Computed values

Formula; Symmetry; System; Functional; Result
half-Heusler titanium cobalt antimonide; -; (110) facet; r²SCAN; E_ad (intact H₂, r2SCAN) -0.51 eV
Sr4CuAsS3; P63/mmc; -; r²SCAN; volume 26 Å³/atom
BaZrN₂; P4/nmm, #129; -; r2SCAN+rVV10; ΔE_f -1.6 eV atom⁻¹
Ba₂ZnS₃; Pnma, #62; -; r²SCAN; total magnetic moment per atom 0.0 μB/atom